Simulation summary

formula, space group, functional, remark, magnetic moment per atom [μ_B/atom]
ZnVC, P2/m, r2SCAN, -, 0.0
MnCo3O4, Pmn2_1, r2SCAN+U, -, 0.5
SnTi2O5, P2_1/c, r2SCAN+rVV10, -, 0.0
Pd2CuO3, Cmme, r2SCAN+U, the magnetic order is undecided, 0.0
Ge2As2Te5, P-3m1, vdW-DF3-opt2, -, 0.0
AlOsO4, I41md, r2SCAN, -, 0.0
GaInFeYN4, Pmn2_1, r2SCAN, -, 0.0
RhFe2Ta, Fm-3m, r2SCAN, -, 1.4
VSr5Sb4, P-1, r2SCAN, -, 0.0
Sb2O3, C2/c, r2SCAN+U+rVV10, -, 0.0
Ca4C3, P-1, r2SCAN, the magnetic order is undecided, 0.1
CrZr3Hf12C16, Im-3m, r2SCAN, -, 0.0
Bi3Pd2YSr, Pmm2, r2SCAN, -, 0.0
MgAg2La2Se5, C2/m, r2SCAN+rVV10, -, 0.0
FeCsO2, P4_2/mnm, r2SCAN+U, -, 0.0
Ti3InS6, P-31m, r2SCAN, -, 0.0
Cu3SF, Pnma, r2SCAN+rVV10, -, 0.0
TaBa2O5, P1, r2SCAN, -, 0.0
FeZn3O4, Pca2_1, r2SCAN+U, -, 0.0
SnCu4Te4, P2/m, r2SCAN+rVV10, -, 0.0
W2Nb2Cr5O18, P-42_1m, r2SCAN+U, the magnetic order is undecided, 0.4
ZrBi2O5, P2_1/c, r2SCAN+rVV10, -, 0.0
Al2PdO4, P-1, r2SCAN, -, 0.0
HfFeNiO5, Pca2_1, r2SCAN+U+rVV10, -, 0.2
CuCaLi3S3, R3m, r2SCAN, -, 0.0
Ag2Ge2RuS5, R-3m, r2SCAN+rVV10, -, 0.0
AlTaWO7, P21/c, r2SCAN+rVV10, -, 0.0
EuTiCr3As5, P4/nmm, r2SCAN, the magnetic order is undecided, 0.0
IrBi2Te5, P2_1/m, r2SCAN+rVV10, -, 0.0
Cu3Ag2O6, P-1, r2SCAN, -, 0.0
NbTa2Zr6C2N7, P6_3mc, r2SCAN, -, 0.0
P2S5, C2, r2SCAN+rVV10, -, 0.0